ZrNb2Al2 in P4/mbm by HSE06 → electronic density of states near the Fermi level (within about 0.2 eV) 0.483 states/eV per atom
Ru5Ge in P2/m by r²SCAN+SOC → electronic density of states near the Fermi level (within about 0.2 eV) 1.037 states/eV per atom
AuGeP2 in I-42d by r2SCAN → electronic density of states near the Fermi level (within about 0.2 eV) 0.480 states/eV per atom
TiCuAl in Imma by optB88-vdW → electronic density of states near the Fermi level (within about 0.2 eV) 0.819 states/eV per atom, degree of spin polarisation around E_F -16.90 %, maximum site-projected spin moment 0.810 Bohr magnetons
Nb2V3Al in R-3m, (11-20)-plane biaxial strain: +2.4% by LDA → electronic density of states near the Fermi level (within about 0.2 eV) 1.055 states/eV per atom
Ti3Co2Cu in P4/mmm, -3% biaxial strain in the (001) plane by r2SCAN → electronic density of states near the Fermi level (within about 0.2 eV) 0.779 states/eV per atom, degree of spin polarisation around E_F 23.71 %, maximum site-projected spin moment 1.344 Bohr magnetons, E_strain 16.54 meV per atom, mean biaxial stress (tension positive) -6.030 GPa
La4AsPI4 in C2/m, at the lattice parameters of La4AsPBr4 by rVV10 → electronic density of states near the Fermi level (within about 0.2 eV) 0.368 states/eV per atom
Ti4PAsBiSb in P2/m, (001)-plane biaxial strain: -3% by HSE06 → electronic density of states near the Fermi level (within about 0.2 eV) 0.449 states/eV per atom, E_strain 18.75 meV per atom, mean biaxial stress (tension positive) -5.306 GPa
Ba2Au2Sn in Immm, +3% (100) biaxial strain, out-of-plane dimension fixed by PBEsol → electronic density of states near the Fermi level (within about 0.2 eV) 0.368 states/eV per atom, E_strain 15.14 meV per atom, mean biaxial stress (tension positive) 2.588 GPa
Ti4Ru3In in P4/mmm by HSE06 → electronic density of states near the Fermi level (within about 0.2 eV) 0.335 states/eV per atom
Zr2VAl3 in R-3m by HSE12s → electronic density of states near the Fermi level (within about 0.2 eV) 0.406 states/eV per atom, degree of spin polarisation around E_F 24.17 %, maximum site-projected spin moment 2.280 Bohr magnetons
ZrNiAgAl in P-3m1 by r2SCAN → electronic density of states near the Fermi level (within about 0.2 eV) 0.451 states/eV per atom
YMnSi in P4/nmm by revTPSS → electronic density of states near the Fermi level (within about 0.2 eV) 0.679 states/eV per atom, degree of spin polarisation around E_F -46.50 %, maximum site-projected spin moment 2.253 Bohr magnetons
AgIrCuAl3 in P2/m, at the lattice parameters of RuIrCuAl3 by r2SCAN → electronic density of states near the Fermi level (within about 0.2 eV) 0.332 states/eV per atom, directionally averaged bare plasma frequency 6.249 eV, orientation-averaged ρλ product 11.47 10⁻¹⁶ Ω m²
Ba2AgCuAl6 in R-3m by PBEsol → electronic density of states near the Fermi level (within about 0.2 eV) 0.364 states/eV per atom, modulus of rigidity (Hill average) 29.69 GPa, E_VRH 75.76 GPa, elastic modulus C11 109.1 GPa, elastic modulus C12 37.38 GPa, elastic modulus C13 28.69 GPa
LiKPdH2 in I4mm by PBEsol → electronic density of states near the Fermi level (within about 0.2 eV) 0.068 states/eV per atom
AlNiP in I4/mmm by LDA → electronic density of states near the Fermi level (within about 0.2 eV) 0.374 states/eV per atom
CaInSeS in R3m by HSE12s → electronic density of states near the Fermi level (within about 0.2 eV) 0.640 states/eV per atom, average v_F 2.590 10⁵ m/s
Rh2CuAl3 in P4/mmm by LAK → electronic density of states near the Fermi level (within about 0.2 eV) 0.228 states/eV per atom
LaSc2N in R-3m by HSE06 → electronic density of states near the Fermi level (within about 0.2 eV) 0.929 states/eV per atom, average v_F 3.425 10⁵ m/s, modulus of rigidity (Hill average) 23.52 GPa, E_VRH 63.12 GPa, elastic modulus C11 154.3 GPa, elastic modulus C12 49.94 GPa
WVPd4 in P4/mmm by WC → electronic density of states near the Fermi level (within about 0.2 eV) 0.888 states/eV per atom
Heusler TiFe2Sn in Fm-3m, +3.6% shear strain between [001] and [110] by PBEsol+SOC → electronic density of states near the Fermi level (within about 0.2 eV) 0.268 states/eV per atom, average v_F 1.529 10⁵ m/s
Ta5Ge in Cmmm by r2SCAN → electronic density of states near the Fermi level (within about 0.2 eV) 0.634 states/eV per atom
La2Ni2SiP in P-6m2 by r2SCAN → electronic density of states near the Fermi level (within about 0.2 eV) 0.573 states/eV per atom, directionally averaged bare plasma frequency 2.956 eV, bare in-plane plasma frequency ω_p,ab 3.591 eV, orientation-averaged ρλ product 26.57 10⁻¹⁶ Ω m², basal-plane ρλ 18.06 10⁻¹⁶ Ω m²
MgZr in P4/nmm by LAK (remark: doubtful: it relaxed to a cell whose proportions differ from the given one's by over 8%) → electronic density of states near the Fermi level (within about 0.2 eV) 0.751 states/eV per atom, average v_F 3.538 10⁵ m/s
Sn4SiGe3 in P3m1 by r2SCAN → electronic density of states near the Fermi level (within about 0.2 eV) 0.014 states/eV per atom
B2 RhGa in Pm-3m by MS2 → electronic density of states near the Fermi level (within about 0.2 eV) 0.358 states/eV per atom, average v_F 4.985 10⁵ m/s
RbAgAlF6 in C2 by optB88-vdW → electronic density of states near the Fermi level (within about 0.2 eV) 0.764 states/eV per atom
BaIrNiCu in R3m, +1.6% biaxial strain in the (0001) plane by HISS → electronic density of states near the Fermi level (within about 0.2 eV) 0.257 states/eV per atom, average v_F 5.959 10⁵ m/s, E_strain 9.617 meV per atom, mean biaxial stress (tension positive) 4.529 GPa
LaCu2Ga2 in I4/mmm by WC → electronic density of states near the Fermi level (within about 0.2 eV) 0.609 states/eV per atom
Mg2ZrCu in P4/mmm by HSE06 → electronic density of states near the Fermi level (within about 0.2 eV) 0.620 states/eV per atom, average v_F 5.571 10⁵ m/s
TiMnTe4 in P-3m1, at 1.5 GPa by MS-B86bl → electronic density of states near the Fermi level (within about 0.2 eV) 0.518 states/eV per atom, degree of spin polarisation around E_F 36.86 %, maximum site-projected spin moment 3.306 Bohr magnetons